Simulation summary

| crystal | case | theory | remark | result |
|---|---|---|---|---|
| otherwise hydrogen-covered Al0.25Ga0.75N(0001) surface | reaction NH3(g) + CH3* → NH2* + CH4(g) (exchange with a surface group; the molecule's H atom bonds to the surface group's C atom, and the rest of the molecule stays on the surface) at a surface Ga atom, 3/4 ML H, with an H-terminated Ga neighbour, 1.04 nm² supercell | r²SCAN+rVV10 | one random arrangement of the alloy | Bader charge of the reacting Ga atom at the transition state 1.64 e; Bader charge of the reacting C atom at the transition state -0.43 e; Bader charge of the reacting N atom at the transition state -1.26 e; Bader charge of the reacting H atom at the transition state 0.33 e |
| clean Mo(110) surface | reaction GaMe3 → GaMe2* + Me* (GaMe3 = trimethylgallium) at a full inhibitor layer of aniline (bound by aniline → C6H6N* + ½ H2; 2.6 per nm²), 1.54 nm² surface unit cell | r²SCAN+rVV10 | an unconfirmed saddle; the inhibitors move aside, over an unknown barrier | Bader charge of the reacting Ga atom at the transition state 0.83 e; Bader charge of the reacting C atom at the transition state -0.64 e |
| H-covered GaN(0001) | reaction NH2(g) + H* → NH3(g) (abstraction by a radical) at a surface Ga atom, H on three top atoms in four, 1.05 nm² cell | r²SCAN+rVV10 | - | Bader charge of the reacting Ga atom at the transition state 1.52 e; Bader charge of the reacting H atom at the transition state -0.29 e; Bader charge of the reacting N atom at the transition state -0.98 e |
| amorphous InGaZnO4 with an areal OH density of 6.9 groups/nm² | reaction O-Ga(NMe2)2* + H2O → O-Ga(NMe2)(OH)* + HNMe2 (co-reactant's ligand exchange; following O-H* + Ga(NMe2)3 → O-Ga(NMe2)2* + HNMe2; the grafted Ga is bonded to one O and one OH of the surface), surface cell area 1.16 nm² | r²SCAN+rVV10 | one patch of a glass that a learned potential made | Bader charge of the reacting Ga atom at the transition state 1.85 e; Bader charge of the reacting N atom at the transition state -1.22 e; Bader charge of the reacting O atom at the transition state -1.23 e; Bader charge of the reacting H atom at the transition state 0.56 e |
| clean GaAs(110) | reaction PH3(g) → PH2* + H* (dissociative adsorption; PH2 goes to the Ga atom and H to the As atom) at two top atoms that surface each other across a trough (bare Ga and bare As), 1.35 nm² cell | r²SCAN+rVV10 | - | Bader charge of the reacting Ga atom at the transition state 0.75 e; Bader charge of the reacting As atom at the transition state -0.55 e; Bader charge of the reacting P atom at the transition state 0.77 e; Bader charge of the reacting H atom at the transition state 0.02 e |
| bare GaP (001) slab with a mixed-dimer 2×4 reconstruction | reaction SiH4(g) → SiH3* + H* (dissociative adsorption; SiH3 goes to the P atom and H to the Ga atom) at the two atoms of one dimer (bare Ga and bare P), surface cell area 2.36 nm² | r²SCAN+rVV10 | - | Bader charge of the reacting Ga atom at the transition state 0.51 e; Bader charge of the reacting P atom at the transition state -0.95 e; Bader charge of the reacting Si atom at the transition state 2.60 e; Bader charge of the reacting H atom at the transition state -0.56 e |